W$_{2}$Mn$_{21}$C$_{6}$ (space group Fm$\bar{3}$m, no. 225) by DFT (r2SCAN) -> field gradient Vzz (W) 1.51 ×10²¹ V/m², field gradient's asymmetry (W) 0.74, field gradient Vzz (C) 0.58 ×10²¹ V/m², field gradient's asymmetry (C) 0.02